Computed values

| compound | symmetry | theory | static dielectric constant |
|---|---|---|---|
| RbY(SeO$_{3}$)Cl$_{2}$ | P$\bar{1}$ | r2SCAN | 7.1 |